{"formula": "Ga2AuPdCa", "sg": "P4/nmm, tetragonal", "xc": "DFT-HSE06", "D(E) averaged from about 0.2 eV below to about 0.2 eV above E_F [states/eV per atom]": 0.372}